YSc5N6 (yttrium scandium nitride) [P4/mmm], Hf substitutional on Sc (Hf_Sc) (site 2 of 3), site fraction 1/20 by AM05 -> calculated HOMO-LUMO gap 0.000 eV
Cd3Hg2Te5 (cadmium mercury telluride) [Cm], As substitutional on Te (As_Te) (next to 4 Cd), site fraction 1/15 by DFT-PBEsol -> calculated HOMO-LUMO gap 0.000 eV